First-principles data

compound  symmetry  system  method  remark  WF [eV]
Mn2Ni4Zn3  C2/m  (001) surface, 7.4 Å film  HISS  doubtful  4.12
Sr₂PdAl  R3m  (112̄0) slab, 8.7 Å film  HSE06  -  2.91
RhCu₅Al₆  Cmmm  (010) slab, 12.6 Å film  PBEsol  -  4.68
Mg₂PdSn₂  I4₁/amd  (001) slab, 14.7 Å film  N12  -  3.69